Calculated properties

When a single Cu adatom on Si(111), with one F on each top Si atom is calculated with r²SCAN+rVV10 (remark: may depend on the cell and k-mesh; an idealized termination), the shortest distance to an F atom at the transition state of the lowest-barrier hop is 2.17 Å, the height above the topmost atom of the clean surface at the saddle point of the lowest-barrier hop is -0.12 Å and the absolute Hirshfeld spin moment of the adatom at the saddle point of the easiest hop is 0.00 μ_B.